formula  space group  functional  mean electron effective mass [electron masses]
CsLiZrS3  Cmcm  r2SCAN  0.60
MgZn2As2  P-3m1  r2SCAN  0.19
C8H6Br2CdN4  Cmcm  r²SCAN+rVV10  6.10
PdBrF  R-3m  r²SCAN+rVV10  1.20